Computed values

TiZrBa₂O₆ [P4/mmm, no. 123]; r²SCAN; median optical transition energy 7.767 eV